| formula | space group | case | method | remark | result |
|---|---|---|---|---|---|
| CdSnTe4Zn2 | I-4 | Sb atom occupying a Cd lattice site, 1 out of 4 | DFT-LDA | - | theoretical gap between filled and empty levels 0.000 eV |
| Pb2Se3Sn | P2/m | I atom occupying a Se lattice site (site 3 of 4), 1 out of 12 | HSE | - | theoretical gap between filled and empty levels 0.000 eV |
| Mo3Se7TeW | Pm | neutral Mo monovacancy (next to 4 Se and 2 Te), 24 atoms/cell | DFT-LDA | - | theoretical gap between filled and empty levels 0.000 eV |
| Ba2O6TiZr | P4mm | Sc atom occupying a Ti lattice site, 1 out of 4 | RS-DDH | - | theoretical gap between filled and empty levels 0.000 eV |
| θ-Al2O3 | - | Ag atom occupying an Al lattice site (6-fold site), 1 out of 12 | DD-RSH-CAM | - | theoretical gap between filled and empty levels 4.586 eV; net spin moment of the cell 2 μB; largest spin moment on one atom 0.814 μB |
| Hf3S6Se4Zr2 | P3m1 | neutral Hf monovacancy (next to 6 S), 45 atoms/cell | rVV10 | - | theoretical gap between filled and empty levels 0.171 eV |
| CaMg6O8V | P4/mmm | neutral O monovacancy (next to 5 Mg and 1 V), 32 atoms/cell | HSE | - | theoretical gap between filled and empty levels 2.778 eV; net spin moment of the cell 5.999 μB; largest spin moment on one atom 2.615 μB |
| ordered Sn0.3Ge0.1Si0.6 | Cm | neutral Si monovacancy (site 2 of 6), 30 atoms/cell | DFT-LDA | doubtful: a label or description may not fit the structure that was computed | theoretical gap between filled and empty levels 0.000 eV |
| Hf5RuZn4 | P4/mmm | Ti atom occupying a Hf lattice site (site 1 of 3), 1 out of 20 | HSE | - | theoretical gap between filled and empty levels 0.000 eV |
| karrooite (MgO5Ti2) | - | Fe atom occupying a Mg lattice site, 1 out of 6 | DD-RSH-CAM | - | theoretical gap between filled and empty levels 3.324 eV; net spin moment of the cell 4 μB; largest spin moment on one atom 3.756 μB |
| In2GaAlSb4 | P-4m2 | neutral Sb-on-In antisite (site 3 of 3), 32-atom cell | HSE | - | theoretical gap between filled and empty levels 0.000 eV |
| ordered MgSe0.5Te0.5 | R3m | Bi atom occupying a Se lattice site, 1 out of 16 | GW (G0W0@r2SCAN) | - | theoretical gap between filled and empty levels 1.640 eV |